First-principles data

Al5P2AsSb2 [R3m], R3m order with 21% unlike pairs
functional: N12
directional harmonic mean hole mass ⟨1/mh*⟩⁻¹: 0.292 mₑ

ordered Zr0.5Ti0.5Te2 [P2/m], -1% axial strain in the [001] direction
functional: rev-vdW-DF2
strain-induced change in total energy: 0.677 meV/atom
tension-positive uniaxial stress: -0.740 GPa